- Co2Hf3Ge4 (cobalt hafnium germanide) (space group C2/m), (0 1 0) facet, t_film = 4.0 Å: LDA work function 4.60 eV
- Au3In4Bi3 (space group P3m1), (11-20) surface, 6.7 Å film: PBEsol work function 4.20 eV
- TiNiSnS3, sheet: r2SCAN+rVV10 work function 4.05 eV
- Ba-Rh-Au-Zn compound Ba4Rh2AuZn (space group P-6m2), (11-20) facet, t_film = 11.3 Å: r2SCAN work function 2.53 eV
- Pt-Cu-Al compound Pt2Cu3Al2 (space group R3m), (11-20) facet, t_film = 4.1 Å: PBEsol work function 4.76 eV
- BaPdP (barium palladium phosphide) (space group P-6m2), (11-20) facet, t_film = 10.4 Å: optPBE-vdW work function 3.33 eV
- NiZnAs (space group P4/nmm), (001) surface, 16.6 Å film: HSE06 work function 4.49 eV
- Ta-Mo compound Ta5Mo4 (space group I4/mmm), (1 1 0) facet, t_film = 6.8 Å: HSE06 (remark: doubtful: the k-mesh, or the interpolation on it, may be too coarse) work function 4.82 eV
- Mg3Y3Cu2Ga (space group P-62m), (10-10) surface, 6.4 Å film: r2SCAN work function 3.06 eV
- Hf4GeC2Bi (space group P-6m2), (11-20) surface, 6.7 Å film: PBEsol work function 3.69 eV
- IrCo2 (space group C2/m), (001) surface, 11.6 Å film: r2SCAN work function 5.08 eV
- Ta-W-Cr compound TaWCr2 (space group Fm-3m), (1 1 0) facet, t_film = 4.3 Å: HSE03+SOC work function 4.62 eV
- Ti-Mn-Fe compound Ti2MnFe (space group Fm-3m), (1 1 0) facet, t_film = 4.1 Å: PBEsol work function 4.32 eV
- Co-Ni-Cu compound Co2Ni2Cu (space group P-3m1), (10-10) facet, t_film = 8.5 Å: optPBE-vdW work function 4.65 eV
- (0 0 1) B19 PtV surface (space group Pmma), t_film = 9.5 Å: r2SCAN work function 5.05 eV
- ZrTaC2 (zirconium tantalum carbide), (010) film, about 9 Å thick, with tungsten in place of the outermost tantalum: HSE06 (remark: doubtful: this k-mesh is coarse for a metal) work function 3.35 eV
- Ru2Co3, (001) film, about 13 Å thick ({110} on the underlying cubic axes), with Ir for the outermost Ru: HSE06 (remark: doubtful) work function 4.68 eV
- Fe-Co-Pt compound FeCo2Pt, (100) film, about 7 Å thick, with copper in place of the outermost iron: PBEsol work function 4.86 eV
- Ba-Sr compound BaSr, (10-10) film, about 11 Å thick, with cesium in place of the outermost barium: HSE06 work function 2.18 eV
- Rh-Al compound RhAl3 (space group P63/mmc), (0001) facet, t_film = 15.5 Å: r2SCAN+rVV10 work function 4.05 eV
- Co-Ni-Zn compound CoNi2Zn (space group R-3m), (10-10) facet, t_film = 3.6 Å: r2SCAN work function 4.66 eV
- Y-Ni-Ga-Al compound YNi4Ga2Al (space group R-3m), (11-20) facet, t_film = 8.0 Å: HSE06 work function 4.34 eV
- Hf2ZnSi (hafnium zinc silicide) (space group P21/m), (1 0 0) facet, t_film = 9.9 Å: PBEsol work function 4.43 eV
- Ni-Au-Zn compound Ni6AuZn5 (space group P2/m), (0 0 1) facet, t_film = 18.7 Å: PBEsol (remark: doubtful: the cell's symmetry or starting geometry may have kept it from a lower structure) work function 4.93 eV